* LuNbO4 (space group I41/amd): DFT-HSE06 volume 14.1 Å³/atom
* AlCs2H4F (space group P4/mmm): SevenNet-l3i5 (machine-learned potential) volume 21.5 Å³/atom
* zirconium niobium tantalum germanide ZrNb4TaGe4 (space group P4/m): DFT-PBEsol volume 16.7 Å³/atom
* Mg-Zr-Ru compound MgZr3Ru2 (space group P4/mmm): DFT-r2SCAN volume 18.6 Å³/atom
* erbium platinum antimonide ErPtSb (space group F-43m): PBEsol+U volume 22.8 Å³/atom
* Nb-V-Ru compound NbV4Ru (space group Amm2): PET-OMAD-S (machine-learned potential) volume 13.7 Å³/atom
* zirconium tantalum molybdenum sulfide ZrTa2MoS8 (space group Pmm2): rVV10 volume 20.4 Å³/atom
* calcium selenide CaSe (space group P6_3/mmc): DFT-PBEsol volume 31.1 Å³/atom
* Ti-Pd-Zn compound Ti4PdZn (space group P4/mmm): DFT-HSE06 volume 16.0 Å³/atom
* titanium iron cobalt antimonide Ti2FeCoSb2 (space group R3m): PET-OMat-S (machine-learned potential) volume 17.3 Å³/atom
* CoNi2Si3 (space group P21/m): BEEF-vdW volume 11.6 Å³/atom
* Ba-Ca-Pb compound BaCaPb (space group P4/nmm): OFR2 volume 38.3 Å³/atom
* SrCaSe2S2 (space group Pnc2): SevenNet-l3i5 (machine-learned potential) volume 24.5 Å³/atom
* calcium aluminum oxide Ca2Al2O5 (space group Ima2): rigid-ion Morse (force field) volume 11.2 Å³/atom
* PtCoCu2Al4 (space group I4/mmm): rVV10 volume 13.4 Å³/atom
* ordered Cs0.5Rb0.5Hg (space group P-1): PET-MAD-S 1.6 (machine-learned potential) volume 43.7 Å³/atom